First-principles data

fluorinated (-111) face of monoclinic-phase HfO2 carrying 18.3 fluorine atoms per square nanometer, surface O atom (bonded to 2 Hf; 3.5 Å below the adsorbate-free surface's top heavy atom) beside intact adsorbed AlMe2(OiPr), coverage 0.76 × 10¹⁴ cm⁻²
functional: PBEsol ΔSCF on r2SCAN+rVV10 geometries
remark: its lab check passed, but had no case like this; the surface is metastable, as it has a lower form; a bond of the surface opens
E_B(O 1s) (adsorbate-free surface E_vac = 0, calibrated to one experimental line): 536.83 eV
O 1s binding energy shift relative to the substrate peak: -1.00 eV